transition-state theory on rev-vdW-DF2//r2SCAN+rVV10 (no better than guessing on published processes) gives the initial uptake of tetrakis(tert-butoxo)hafnium after the inhibitor pyridine (100 Pa; a full layer wherever it stays) on bare Cu(111) versus amorphous Si3N4 with 4.3 NH2 and 4.3 NH per nm² (precursor at 10 Pa) (remark: this method missed its lab check on sticking probabilities; first steps on ideal surfaces, not a film's selectivity; one patch of a glass that a learned potential made; the limits are for a further step that takes 1 s or no time; the slab has a lower form; this approach missed its lab check on selectivity; uptake on Cu(111) is rough) a lower bound on log10 of the ratio of uptake rates, Cu(111) to Si3N4, at 250 °C of -3.2, a lower bound on log10 of the ratio of uptake rates, Cu(111) to Si3N4, at 350 °C of -4.1, an orders of magnitude by which uptake on Cu(111) is faster than on Si3N4 at 250 °C, upper limit of -0.3 and an orders of magnitude by which uptake on Cu(111) is faster than on Si3N4 at 350 °C, upper limit of 0.2.
LAK on r2SCAN geometries predicts that an O atom (bonded to 3 In; 3.09 Å from the defect) at interstitial H (charge +1; as a hydroxyl; nearest metals Zn at 2.4 Å, In at 2.6 Å, Ga at 2.6 Å, In at 2.7 Å and In at 2.8 Å) in non-crystalline In–Ga–Zn oxide with [In]:[Ga]:[Zn] = 10:1:1 (remark: such values missed their lab check; a learned potential made the glass) has a ¹⁷O quadrupole coupling constant (C_Q) of 3.57 MHz.